HSE06 gives an In dangling bond (backed by two P and one O) with added OH near the interface of Al2O3 on In-terminated InP(001) (0.4 Å deep in InP, from interface 1 at its cation-terminated top (001) face bordering Al2O3) (remark: one site in one model; includes a wider rearrangement of the stack; the site was built around H, so may be tight; a lower structure may be missing; the passivant also bonds to other atoms; not checked against measurements) an E_pass with O2 and H2 molecules, E_F at midgap of InP, negative means exothermic of -2.92 eV and a reaction energy for defect + H2O → passivated defect + 1/2 H2 (negative if exothermic), Fermi level at midgap of InP of -0.30 eV.
HISS gives a C dangling bond (backed by three Si, a C adatom over a second-layer C) with added OH near the interface of SiO2 on the polar faces of 4H-SiC (a-SiO2, 0.4 Å from interface 1 with the Si-terminated (0001) face of 4H-SiC) (remark: one site in one model; the site was built around H, so may be tight; a lower structure may be missing; its depth differs with its charge; not checked against measurements) a passivation reaction energy (negative if exothermic) exchanging atoms with O2 molecules and H2 molecules (Fermi level at mid-gap of 4H-SiC) of -2.91 eV and a ΔE_r of passivation by H2O releasing 1/2 H2 (ΔE_r < 0 exothermic), E_F = midgap of 4H-SiC of -0.15 eV.